Computed values

Sr6CN2Te (space group P4/mmm); PET-OMAD-S (machine-learned potential); shear modulus (Hill average) 36.36 GPa; Young's modulus (Hill average) 85.79 GPa; elastic constant C11 105.2 GPa; elastic constant C12 6.28 GPa; elastic constant C13 15.44 GPa; elastic constant C33 119.0 GPa
SnSi7C8 (space group R3m); DFT-PBE; mean electron effective mass 0.47 electron masses